Calculated properties

We ran ωB97M-V//r2SCAN+rVV10 on CF3COOH adsorbed on dehydrated a-SiO2 with strained, exposed Si sites and a free OH density of 1.4 nm⁻² (coverage 0.69 × 10¹⁴ cm⁻², molecular state) (remark: the same calculation in r2SCAN+rVV10 missed its lab check; one small patch, and a learned potential made the glass; the surface is metastable, as it has a lower form; at best metastable, as a reacted form is lower in r2SCAN+rVV10) and found that its energy of adsorption, negative when adsorption is favorable is -0.95 eV.
We ran RPBE-D3//r2SCAN+rVV10 on BH3-adsorbed hydroxylated m-HfO2 (-111) surface, 2.3 bridging and 2.3 terminal OH groups/nm² (coverage 0.76 × 10¹⁴ cm⁻², molecular state) (remark: not checked against measurements; counts from the monomer, though the vapour can be largely dimers) and found that its energy of adsorption, negative when adsorption is favorable is -1.72 eV.
We ran HSE06-D3//r2SCAN+rVV10 on benzene adsorbed on Si(100)-(2×1), with one H on each dimer atom (coverage 0.85 × 10¹⁴ cm⁻², molecular state) (remark: not checked against measurements) and found that its energy of adsorption, negative when adsorption is favorable is -0.36 eV.